Q: What does r²SCAN give for a threefold-coordinated Ge atom with one dangling bond and three O neighbours, near the interface between GeO₂ and Ge(001) (3.7 Å into the amorphous GeO2 from interface 2, total charge 0, reaction: Ge• + H2O → Ge-OH + H) (remark: one path at one site in one model; the released atom ends up bonded, not free; the reactants have a lower arrangement; not checked against measurements)?
A: The energy of the initial state relative to the neutral dangling bond alone and H2O in the gas is -0.35 eV.